Calculations on a surface N atom (bonded to 3 Si; 1.6 Å below the surface's top heavy atom; one of 12 alike) of β-Si3N4(0001) with 6.0 Si-H and 6.0 NH per nm² with r2SCAN ΔSCF on r2SCAN+rVV10 geometries (remark: its lab check passed, but had no case like this) yield a N 1s XPS binding energy on the vacuum scale with single-line experimental calibration of 401.50 eV.